Simulation summary

| Crystal | System | Method | Remark | Result |
|---|---|---|---|---|
| a-SiO<sub>2</sub> with an OH site density of 4.1 sites/nm² | inhibitor layer of octylphosphonic acid (bound by OctPO3H2 + OH* → PC8H18O3* + H2O), 1.45 nm² surface unit cell | ωB97M-V//r²SCAN+rVV10 | r2SCAN+rVV10 missed its lab check on layers' densities and losses; one patch of a glass that a learned potential made; the slab has a lower form | saturation coverage (until sites run out or further molecules gain over 0.6 eV less than the first) 4.1 molecules per nm² |
| amorphous HfO2 with 6.7 OH per nm² | inhibitor layer of methanesulfonic acid (bound by MeSO3H + OH* → CH3SO3* + H2O), 1.19 nm² cell | r²SCAN+rVV10 | this method missed its lab check on layers' densities and losses; one patch of a glass that a learned potential made | saturation coverage (until sites run out or further molecules gain over 1.2 eV less than the first) 4.2 molecules per nm² |
| clean W(110) | inhibitor layer of p-toluidine (bound by toluidine → C7H8N* + ½ H2), 1.48 nm² surface unit cell | RPBE//r²SCAN+rVV10 | r2SCAN+rVV10 missed its lab check on layers' densities and losses | saturation coverage (until sites run out or further molecules gain over 2.0 eV less than the first) 2.0 molecules per nm² |
| a-Al<sub>2</sub>O<sub>3</sub> with an OH site density of 7.2 sites/nm² | inhibitor layer of 1,3-dimethylimidazol-2-ylidene (bound by IMe → IMe*), 1.11 nm² surface unit cell | rev-vdW-DF2//r²SCAN+rVV10 | r2SCAN+rVV10 missed its lab check on layers' densities and losses; one more molecule would fit; one patch of a glass that a learned potential made; the slab has a lower form | saturation coverage (until sites run out or further molecules gain over 0.5 eV less than the first) 0.9 molecules per nm² |
| clean Mo(110) | inhibitor layer of 1-octanethiol (bound by OctSH → C8H17S* + ½ H2), 1.54 nm² surface unit cell | RPBE//r²SCAN+rVV10 | r2SCAN+rVV10 missed its lab check on layers' densities and losses | saturation coverage (until sites run out or further molecules gain over 2.0 eV less than the first) 4.6 molecules per nm² |
| amorphous Si<sub>3</sub>N<sub>4</sub>, surface groups: 4.3 NH<sub>2</sub>/nm² + 4.3 NH/nm² | inhibitor layer of 1,2-ethanedithiol (bound by ethanedithiol + NH2* → C2H5S2* + NH3), 1.16 nm² surface unit cell | rev-vdW-DF2//r²SCAN+rVV10 | r2SCAN+rVV10 missed its lab check on layers' densities and losses; one patch of a glass that a learned potential made; the slab has a lower form; this layer may not form | saturation coverage (until sites run out or further molecules gain over 0.6 eV less than the first) 3.4 molecules per nm² |